## GaAlO3 (R-3, no. 148), (0001) surface, film thickness 8.8 Å
LDA results
E_vac − E_CBM: 3.38 eV

## HfNb2TiC4 (C2/m, no. 12)
SevenNet-l3i5 (machine-learned potential) results
softest optical mode frequency at q = 0 (negative if unstable): 117.3 cm-1